{"formula": "O diffusion along the coincidence interface of Ru(0001) with TiN(001)", "case": "16:11 coincidence cell, rotation angle 4.3°, TiN strained by 3.1% and -0.2%", "xc": "r2SCAN meta-GGA", "remark": "this method missed its lab check; an idealized interface", "energy of the substitutional O above the most stable state of O there [eV]": 0.00, "energy of the interstitial O above the most stable state of O there [eV]": 0.24}